{"compound": "Ti3Te", "space_group": "P63/mmc", "method": "r²SCAN+rVV10", "remark": "doubtful: it includes the strain energy of another functional's geometry", "ΔE (vs. Pm-3n phase) [meV/atom]": 82.82}